Task: estimate the r2SCAN+rVV10 result for amorphous Si₁₈.₂P₉.₇Ba₅.₇O₆₆.₄ (remark: a learned potential made the glass; this method failed its lab check; its conductivities tend to be low).
Answer: harmonic (Allen-Feldman) thermal conductivity at 600 K 0.690 W m⁻¹ K⁻¹

Q: What does r2SCAN+rVV10 give for amorphous Al₃₀.₉Mg₁₁.₄O₅₇.₇ (remark: a learned potential made the glass)?
A: The material density is 3.00 g/cc.

Q: What does r2SCAN+rVV10 give for amorphous Ta₁₈.₈La₁₃.₆O₆₇.₅ (remark: a learned potential made the glass)?
A: The minimum thermal conductivity at 300 K (Cahill-Pohl model) is 0.74 W m⁻¹ K⁻¹, the high-temperature k_min from the Cahill model is 0.80 W m⁻¹ K⁻¹, the longitudinal sound velocity is 4.21 km s⁻¹ and the vT is 2.15 km s⁻¹.

Task: estimate the HSE06 result for an indium-for-gallium substitution in amorphous Ga₂O₃ (remark: this method failed its lab check; a learned potential made the glass; the carrier often lies away from the defect).
Answer: std. dev. of the +1/0 charge transition level (above VBM, over sites) 0.30 eV